Simulation summary

We ran vdW-DF2 on VReFe4 (F-43m) and found that its net moment is 0.76 μB/atom.
When V3Zn (Pm-3m) (spins alternating (111) planes) is calculated with DFT (LDA) (remark: doubtful), the net moment is 0.00 μB/atom.